Crystal & System & Method & Remark & Arrhenius activation energy of the reaction from the adsorbed state (250 °C) [eV] & Log10 of the rate constant of the reaction from the adsorbed state in s⁻¹ (250 °C) & Log10 of the reverse rate constant in s⁻¹ (250 °C) & Log10 of the reaction probability per collision (250 °C) \\
\hline
amorphous SiO2 with 4.1 OH/nm² & reaction [C4H11O2Si]* + Mo(CO)6 → [C4H11O2Si]Mo(CO)5* + CO at a full inhibitor layer of butyltrihydroxysilane (bound by Si(nBu)(OH)3 + H* → SiC4H11O2* + H2O; 2.8 per nm²), 1.45 nm² cell, gas at 10 Pa & transition-state theory on ωB97M-V//r2SCAN+rVV10 & not checked against measurements; an unconfirmed saddle; one patch of a glass that a learned potential made; the slab has a lower form; with estimated vibrations & 1.35 & -0.7 & 7.1 & -11.2 \\